Computed values

[r2SCAN] a-InGaZnO4 at a low density of 5.24 g/cm³, O vacancy holding one H (charge 0; as H on metal; the missing O was bonded to 2 In and 2 Zn; nearest metals In at 1.8 Å, In at 2.2 Å, Zn at 2.3 Å, Zn at 2.5 Å and Ga at 4.0 Å) (remark: not checked against measurements; a learned potential made the glass; this form is never the stable one in HSE06): RMS field spread σB of the whole In, Ga and H EPR hyperfine pattern about its center of gravity = 432.7 mT, square root of the second central moment of the full EPR spectrum due to In, Ga and H hyperfine interactions without the nucleus contributing most = 99.4 mT, spin delocalization (participation ratio, fraction of the ~170-atom cell) = 0.047